Computed values

[ωB97M-V/SMD//B3LYP-D4] H3PO4 attack on a Sn(OH)-OSnOH cluster representing SnO with Sn–O bond rupture in aqueous medium, 3 further explicit waters, etchant at 1 mol/L, a path on which the metal first binds the new group (remark: this method missed its lab check; no saddle was found, so a constrained structure stands in for it; includes the metal's uptake of water; the metal may hold too few waters; forms with a further bridge, which can be much lower, were left out): relative free energy of TS2 at 25 °C (Sn-O cleavage, separated reactants taken as zero) = -94.7 kJ mol⁻¹
[r2SCAN-D4/SMD//B3LYP-D4] water-induced splitting of the Si–N linkage of Si(NH2)3-NH2 (a molecular model of silicon nitride) in aqueous media, 1 further explicit water, in pure water, associative path (remark: this method missed its lab check; in ωB97M-V/SMD it lies below a neighboring minimum, so is no barrier from that side): relative free energy of TS2 at 25 °C (Si-N cleavage, separated reactants taken as zero) = -4.7 kJ mol⁻¹
[r2SCAN-D4/SMD//B3LYP-D4] wet-chemical Ge-Si bond oxidation in SiGe (Ge(OH)3-SiH3 cluster) by aqueous H2O2 containing NH3, 3 further explicit waters, etchant at 1 mol/L, its parts already together, multistep oxidation (remark: this method missed its lab check; no saddle was found, so a constrained structure stands in for it): relative free energy of TS2 at 25 °C (Ge-Si cleavage, separated reactants taken as zero) = 15.0 kJ mol⁻¹
[ωB97M-V/C-PCM//B3LYP-D4] ZrF3-NHZr(OH)3 + HF/H3O⁺ reaction (aq, Zr–N cleavage, cluster model of oxidized Zr nitride surface), 3 further explicit waters, etchant at 1 mol/L, its parts already together, a path on which the metal first binds the new group (remark: this method missed its lab check; includes the metal's uptake of water; the metal may hold too few waters; forms with a further bridge, which can be much lower, were left out): relative free energy of TS2 at 25 °C (Zr-N cleavage, separated reactants taken as zero) = -239.6 kJ mol⁻¹, ΔG(separated reactants → product complex) at 25 °C = -360.4 kJ mol⁻¹
[ωB97M-V/C-PCM//B3LYP-D4] F⁻(aq) with NH4⁺(aq) cleaving the Si-Si bond of SiF2-Si on an edge of a ten-atom silicon cluster capped with H modelling a (100) surface, 3 further explicit waters, etchant at 1 mol/L, its parts already together, associative path (remark: this method missed its lab check; no saddle was found, so a constrained structure stands in for it; in ωB97M-V/SMD it lies below a neighboring minimum, so is no barrier from that side): ΔG(TS2, Si–Si cleavage) vs. separated reactants at 25 °C = 30.6 kJ mol⁻¹
[LC-ωPBE-D3(BJ)/SMD//B3LYP-D4] NH3-promoted aqueous hydrolysis of the B–O bond in the borosilicate glass model cluster B(OH)F–OSi(OH)3, 3 further explicit waters, etchant at 1 mol/L, associative path (remark: this method missed its lab check; in ωB97M-V/SMD it lies below a neighboring minimum, so is no barrier from that side): G(TS2) − G(separated reactants) for H transfer at 25 °C = -8.1 kJ mol⁻¹
[LC-ωPBE-D3(BJ)/SMD//B3LYP-D4] rupture of the Si–N linkage upon OH⁻ attack on Si(NH2)3–NH2 (a molecular model of silicon nitride) in aqueous media, 2 further explicit waters, etchant at 1 mol/L, associative path (remark: this method missed its lab check; in ωB97M-V/SMD it lies below a neighboring minimum, so is no barrier from that side): G(TS2) − G(separated reactants) for H transfer at 25 °C = 42.7 kJ mol⁻¹
[LC-ωPBE-D3(BJ)/SMD//B3LYP-D4] cleavage of the Ge–Ge bond in the Ge cluster model GeH2(GeH3)-GeH3 by aqueous HF2⁻, 4 further explicit waters, etchant at 1 mol/L, direct path with no adduct (remark: this method missed its lab check; the vibrations don't confirm a saddle): G(TS2) − G(separated reactants) for H transfer at 25 °C = 157.1 kJ mol⁻¹
[LC-ωPBE-D3(BJ)/SMD//B3LYP-D4] hydrolysis of Si-O in Si(OH)3-OH by water with NH3 assisting, in aqueous solution, 3 further explicit waters, etchant at 1 mol/L, associative path (remark: this method missed its lab check; in ωB97M-V/SMD it lies below a neighboring minimum, so is no barrier from that side): G(TS2) − G(separated reactants) for H transfer at 25 °C = 49.7 kJ mol⁻¹, free energy of the H-transfer transition state TS3 relative to the isolated reactants at 25 °C = 49.9 kJ mol⁻¹
[LC-ωPBE-D3(BJ)/SMD//B3LYP-D4] aqueous-phase oxidation of Cd(OH)(H2O)2-TeH (a model cluster for CdTe) with Br2 at the Cd-Te bond, 3 further explicit waters, etchant at 1 mol/L, multistep oxidation (remark: this method missed its lab check; no saddle was found, so a constrained structure stands in for it; in ωB97M-V/SMD it lies below a neighboring minimum, so is no barrier from that side; a structure keeps a stray imaginary mode; includes the metal's uptake of water; the metal may hold too few waters): ΔG(TS2, Br–Br cleavage) vs. separated reactants at 25 °C = -95.0 kJ mol⁻¹
[ωB97M-V/SMD//B3LYP-D4] the aqueous cleavage of the Ga-N bond of Ga(OH)2(H2O)-NHGa(OH)2(H2O) (a cluster model of GaN) by HF with H3O⁺, 3 further explicit waters, etchant at 1 mol/L, its parts already together, a path on which the metal first binds the new group (remark: this method missed its lab check; no saddle was found, so a constrained structure stands in for it; includes the metal's uptake of water; the metal may hold too few waters; forms with a further bridge, which can be much lower, were left out): relative free energy of TS2 at 25 °C (Ga-N cleavage, separated reactants taken as zero) = -6.9 kJ mol⁻¹
[PBE0-D3(BJ)/SMD//B3LYP-D4] wet-etch step in which HF and H3O⁺ in water jointly break the Ge-O bond of the SiGe cluster model GeH(SiH3)2-OH, 3 further explicit waters, etchant at 1 mol/L, its parts already together, associative path (remark: this method missed its lab check; no saddle was found, so a constrained structure stands in for it): relative free energy of TS2 at 25 °C (Ge-O cleavage, separated reactants taken as zero) = 17.3 kJ mol⁻¹
[ωB97M-V/SMD//B3LYP-D4] aqueous Si-O hydrolysis of Si(OH)3-OPO(OH)2 with NH3 as helper (cluster model of phosphosilicate glass), 3 further explicit waters, etchant at 1 mol/L, associative path (remark: this method missed its lab check; in ωB97M-V/SMD it lies below a neighboring minimum, so is no barrier from that side): relative free energy of TS2 at 25 °C (Si-O cleavage, separated reactants taken as zero) = -19.8 kJ mol⁻¹
[ωB97M-V/C-PCM//B3LYP-D4] aqueous Si-H bond oxidation of an edge Si(OH)-H on a Si₁₀ cluster model of H-terminated Si(100), by H2O2 (with HCl), 3 further explicit waters, etchant at 1 mol/L, its parts already together, multistep oxidation (remark: this method missed its lab check; in ωB97M-V/SMD it lies below a neighboring minimum, so is no barrier from that side): G(TS2) − G(separated reactants) for H transfer at 25 °C = 37.4 kJ mol⁻¹
[LC-ωPBE-D3(BJ)/SMD//B3LYP-D4] HF attack on a SiF3-OSi(OH)3 cluster representing SiO2 with Si–O bond rupture in aqueous medium, no further explicit waters, etchant at 1 mol/L, associative path (remark: this method missed its lab check; no saddle was found, so a constrained structure stands in for it): relative free energy of TS2 at 25 °C (Si-O cleavage, separated reactants taken as zero) = 22.3 kJ mol⁻¹
[ωB97M-V/SMD//B3LYP-D4] aqueous cleavage of the Si-Ge bond of Si(OH)-Ge at a corner of a ten-atom cage cut from silicon and capped with H, as on a (111) face, with Si elsewhere (a cluster model of SiGe) by F⁻, 3 further explicit waters, etchant at 1 mol/L, associative path (remark: this method missed its lab check; no saddle was found, so a constrained structure stands in for it): relative free energy of TS2 at 25 °C (Si-Ge cleavage, separated reactants taken as zero) = 35.0 kJ mol⁻¹
[ωB97M-V/SMD//B3LYP-D4] the aqueous cleavage of the Si-Ge bond of SiH2(GeH3)-GeH3 (a cluster model of SiGe) by OH⁻, 4 further explicit waters, etchant at 1 mol/L, associative path (remark: this method missed its lab check; no saddle was found, so a constrained structure stands in for it): relative free energy of TS2 at 25 °C (Si-Ge cleavage, separated reactants taken as zero) = 29.8 kJ mol⁻¹
[LC-ωPBE-D3(BJ)/SMD//B3LYP-D4] the aqueous cleavage of the Si-O bond of Si(OH)2-O in the ring Si(OH)2O(SiH2O)2 (a cluster model of strained SiO2) by HF with HCl, 3 further explicit waters, etchant at 1 mol/L, its parts already together, associative path (remark: this method missed its lab check; in ωB97M-V/SMD it lies below a neighboring minimum, so is no barrier from that side; the vibrations don't confirm a saddle): G(TS2) − G(separated reactants) for H transfer at 25 °C = 47.4 kJ mol⁻¹
[ωB97M-V/SMD//B3LYP-D4] the aqueous cleavage of the Si-Sb bond of Si(OH)3-SbH2 (a cluster model of antimony-doped silicon) by F⁻, 3 further explicit waters, etchant at 1 mol/L, associative path (remark: this method missed its lab check; no saddle was found, so a constrained structure stands in for it): relative free energy of TS2 at 25 °C (Si-Sb cleavage, separated reactants taken as zero) = 16.6 kJ mol⁻¹
[ωB97M-V/C-PCM//B3LYP-D4] wet-etch step in which HF and H3O⁺ in water jointly break the Si-O bond of the SiGe cluster model Si(GeH3)3-OH, 3 further explicit waters, etchant at 1 mol/L, its parts already together, associative path (remark: this method missed its lab check; no saddle was found, so a constrained structure stands in for it): relative free energy of TS2 at 25 °C (Si-O cleavage, separated reactants taken as zero) = 68.0 kJ mol⁻¹
[ωB97M-V/SMD//B3LYP-D4] Si(OSiH3)2(OH)–OH + H2O (aqueous Si–O cleavage, SiO2 cluster model), 3 further explicit waters, in pure water, associative path (remark: this method missed its lab check; in ωB97M-V/SMD it lies below a neighboring minimum, so is no barrier from that side): Gibbs free energy of TS2 (2 H transfers) relative to the separated reactants at 25 °C = 87.5 kJ mol⁻¹, free energy of the H-transfer transition state TS3 relative to the isolated reactants at 25 °C = 78.2 kJ mol⁻¹, relative Gibbs energy of TS4 (Si-O bond breaking, 25 °C, separated reactants set to zero) = 49.3 kJ mol⁻¹
[ωB97M-V/C-PCM//B3LYP-D4] oxidation by H2SO5 in water of the Si-C bond of Si(OH)2F-CH2SiH3, a molecular model of SiC or SiCO, 3 further explicit waters, etchant at 1 mol/L, its parts already together, multistep oxidation (remark: this method missed its lab check; probably too high, as this functional overestimates saddles with a long O-O bond): Gibbs energy of the second transition state relative to the separated reactants (C-O forms, Si-C breaks, O-O breaks and 2 H transfers, 25 °C) = 147.5 kJ/mol
[r2SCAN-D4/SMD//B3LYP-D4] the aqueous cleavage of the Si-O bond of Si(OH)3-OSi(CH3)3 (a cluster model of a silylated oxide or low-k film) by HF2⁻, 3 further explicit waters, etchant at 1 mol/L, associative path (remark: this method missed its lab check; in ωB97M-V/SMD it lies below a neighboring minimum, so is no barrier from that side): relative free energy of TS2 at 25 °C (Si-O cleavage, separated reactants taken as zero) = 34.8 kJ mol⁻¹
[ωB97M-V/C-PCM//B3LYP-D4] aqueous cleavage of the Si-O bond of SiH(SiH3)2-OH (a cluster model of silicon) by water (helped by H3PO4), 3 further explicit waters, etchant at 1 mol/L, associative path (remark: this method missed its lab check; in ωB97M-V/SMD it lies below a neighboring minimum, so is no barrier from that side): relative Gibbs energy of TS2 (Si-O cleavage and H transfer, 25 °C, separated reactants = 0) = 58.3 kJ mol⁻¹